Calculated properties

Compound & Space group & Case & Theory & Remark & Result & measured \\
\hline
MgRh2Ir & Imm2 & - & r²SCAN & - & volume 14 A^3/atom & - \\
GdRuIn5 & P4/mmm & (113) surface & r²SCAN+rVV10 & - & surface energy γ 1.3 J/m2 & - \\
skutterudite CeRu4Sb12(100) & - & - & GGA-PBEsol & may be polar & surface energy γ 1.0 J/m2 & - \\
Sc-Pd-Ag compound Sc$_{2}$Pd$_{3}$Ag$_{3}$ & P6$_{3}$/mmc, hexagonal & - & r²SCAN & - & mass density 9.10 g/cm3; energy above the convex hull of competing phases 57 meV/atom; cohesive energy per atom 4.15 eV per atom; DOS at E$_{F}$ 0.47 per eV per atom & - \\
NbBO$_{4}$ & I4$_{1}$/amd, tetragonal & (100) face & r²SCAN+rVV10 & - & ionization potential (semilocal DFT) 8.02 eV; semilocal electron affinity χ = E$_{vac}$ − E$_{C}$ 4.86 eV & - \\
AgPb2 & I4/mcm & (100) surface & r²SCAN & - & surface energy γ 0.5 J/m2 & - \\
Er-Ag-Sn compound ErAgSn$_{2}$ & P4/mmm, tetragonal & - & r²SCAN+rVV10 & - & volume 23 A^3/atom & - \\
BaS$_{2}$ (barium sulfide) & I4/mcm, tetragonal & - & r²SCAN+rVV10 & - & mass density 4.09 g/cm3; energy above the convex hull of competing phases 25 meV/atom; cohesive energy per atom 4.47 eV per atom & BaS2 (YbS2 type, C2/c): density 3.84 g/cm³ (single crystal, X-ray density, X-ray diffraction) \\
Cu54Ag18F & P4mm & no spin & r²SCAN & - & volume 13 A^3/atom & - \\
TiNbN$_{2}$ (titanium niobium nitride) & P4/mmm, tetragonal & (110) face & r²SCAN & on (110), with the saddle 0.03 eV below the gas & energy barrier for dissociating gaseous NH$_{3}$ on the surface (r²SCAN) 0.00 eV & - \\
Gd$_{3}$InO (gadolinium indium oxide) & Pm$\bar{3}$m, cubic & (221) face & r²SCAN & - & electron work function 3.2 eV & - \\
BaSi6N8 & Imm2 & - & the study of doping limits (r²SCAN, against HSE06's band edges) & - & CBM energy minus n-type Fermi-level pinning energy -0.03 eV; p-type Fermi-level pinning energy above the valence-band maximum 0.66 eV & - \\